Calculations on CaZn3O4 (#221) with rigid-ion Morse (force field) (remark: doubtful: the cell and its end members may not have kept one structure) yield an energy of mixing from CaO and ZnO in the Fm-3m structure of 189.8 meV/atom.